First-principles data

[DFT (PBEsol)] Ba3GeO5 (#215): K0 = 78 GPa